When Ti6N (space group P-31m, no. 162) is calculated with r²SCAN, the net magnetization is 0.00 μB/atom.